free-standing HfO₂ slab (parent phase: polar orthorhombic Pca21, orientation: (010), cation layers: 6), polar axis along [001], (1×2) surface cell, no adsorbates by HSE06 on r2SCAN+rVV10 geometries (remark: not checked against measurements; it may have no barrier to the lower form; only metastable) -> surface formation energy (mean of both faces) 1.93 J m-2, ΔE vs. bulk monoclinic (P21/c) 600.2 meV per cation, magnitude of the vacuum-level step across the film 0.00 eV
unsupported (111) nanosheet comprising 5 cationic layers of orthorhombic Pbcn-Hf₀.₅Zr₀.₅O₂, indexed using lattice parameters 4.9, 5.7 and 5.2 Å, Hf planes alternating with Zr planes, 2 exchange(s) of type O → 2 F per 48 Å² on each of the two surfaces by r2SCAN+rVV10 (remark: not checked against measurements) -> surface formation energy (mean of both faces, relative to the crystal and free HF and H2O at 0 K) -0.11 J m-2, total energy referenced to the monoclinic (P21/c) bulk crystal and isolated HF and H₂O at T = 0 K 98.8 meV per cation, parent bulk phase energy with the monoclinic (P21/c) bulk set to zero 131.9 meV per cation, magnitude of the vacuum-level step across the film 0.06 eV
isolated slab of 8 cation layers cleaved from bulk rutile GeO₂ (P42/mnm) along the (110) plane, pristine surface by one-shot HSE06 on r2SCAN+rVV10 orbitals and geometries (remark: not checked against measurements) -> surface formation energy (mean of both faces) 1.06 J m-2, ΔE vs. bulk rutile (P42/mnm) 148.2 meV per cation